Computed values

Calculations on Pt5Au (space group C2/m, no. 12) with r²SCAN yield an absorption of a small sphere in water (400 to 700 nm) of 13 μm²/μm³ and an absorption of a small sphere in water (700 to 1350 nm) of 2.1 μm²/μm³.
Calculations on La6As2TeSe3 (space group C2/m, no. 12) with r2SCAN+rVV10 yield an absorption of a small sphere in water (400 to 700 nm) of 11 μm²/μm³ and an absorption of a small sphere in water (700 to 1350 nm) of 26 μm²/μm³.
With r²SCAN, we obtain for SrAu2SnGe (space group P4/nmm) an absorption of a small sphere in water (400 to 700 nm) of 19 μm²/μm³ and an absorption of a small sphere in water (700 to 1350 nm) of 7.2 μm²/μm³.
Calculations on LiIrGa2 (space group Fm-3m) with r²SCAN yield an absorption of a small sphere in water (400 to 700 nm) of 26 μm²/μm³ and an absorption of a small sphere in water (700 to 1350 nm) of 3.2 μm²/μm³.
Calculations on BaV2P2 (space group I4/mmm, no. 139) with r²SCAN yield an absorption of a small sphere in water (400 to 700 nm) of 16 μm²/μm³ and an absorption of a small sphere in water (700 to 1350 nm) of 6.7 μm²/μm³.
Calculations on Ta2C (space group Pnma, no. 62) with r²SCAN yield an absorption of a small sphere in water (400 to 700 nm) of 12 μm²/μm³ and an absorption of a small sphere in water (700 to 1350 nm) of 4.2 μm²/μm³.
Calculations on YPdSn (space group Pnma, no. 62) with r²SCAN yield an absorption of a small sphere in water (400 to 700 nm) of 18 μm²/μm³ and an absorption of a small sphere in water (700 to 1350 nm) of 7.7 μm²/μm³.
With r²SCAN, we obtain for Ca2Ag2Sn (space group C2/c, no. 15) an absorption of a small sphere in water (400 to 700 nm) of 24 μm²/μm³ and an absorption of a small sphere in water (700 to 1350 nm) of 4.4 μm²/μm³.